When ordered NiSi0.25Ge0.75 in Pm is calculated with DFT-PBEsol (remark: doubtful: it includes the strain energy of another functional's geometry), the enthalpy of formation is -0.41 eV/atom.
We ran DFT-PBEsol on ZnCdNi4O8 in F-43m and found that its enthalpy of formation is -0.95 eV/atom.
When GeSi5N8 in Pm is calculated with DFT-r2SCAN (remark: doubtful: it includes the strain energy of another functional's geometry), the enthalpy of formation is -1.09 eV/atom.
When RbCd4As3 in P4/mmm is calculated with PBEsol+D3(BJ) (remark: doubtful: it includes the strain energy of another functional's geometry), the enthalpy of formation is -0.12 eV/atom.
We ran RPBE on ZrP2 (zirconium diphosphide) in Pnma (remark: doubtful: it includes the strain energy of another functional's geometry) and found that its enthalpy of formation is -0.95 eV/atom.
When Ga4AlSbAs4 in Cm is calculated with MACE-MPA-0 (machine-learned potential), the enthalpy of formation is -0.33 eV/atom.
When Sc2TaNbO8 in I-4 is calculated with DFT-r2SCAN, the enthalpy of formation is -3.42 eV/atom.
We ran DFT-PBE on Mg2Hf2ZrTiO10 in Cm (remark: doubtful: it includes the strain energy of another functional's geometry) and found that its enthalpy of formation is -3.20 eV/atom.